Simulation summary

| crystal | symmetry | system | method | remark | result |
|---|---|---|---|---|---|
| PdAg7 | Pmm2 | - | EAM (force field) | - | V/N 17 Å^3/atom |
| Ge5SiP6 | Cm | -1.2% uniaxial strain along [100] | PBE+D3(BJ) | doubtful: the gap is so narrow that the bands may be inverted | harmonic average of the effective mass of holes over crystal directions 0.224 mₑ |
| InGa3O6 | R3 | - | SevenNet-l3i5 (machine-learned potential) | - | V/N 11 Å^3/atom |
| TaNbSe5 | Amm2 | - | SevenNet-l3i5 (machine-learned potential) | - | V/N 29 Å^3/atom |
| HfSn3O8 | P-4m2 | - | HSE06@PBE | - | computed Eg^dir 2.660 eV |
| MgPbO2 | P4mm | - | LDA | - | computed Eg^dir 1.947 eV |
| Si3Ge2Sn | P3m1 | +1.2% biaxial strain in the (0001) plane | PBEsol | - | a-axis length 4.080 Å; c-axis lattice parameter 9.848 Å; density 4.073 g cm⁻³; average nearest-neighbor distance 2.436 Å; minimum first-shell distance around Si 2.399 Å; longest center-to-vertex distance in the Si coordination polyhedron 2.599 Å |
| Y2Sc4InN7 | R3m | - | PBE | - | ΔHf -1.5 eV atom⁻¹ |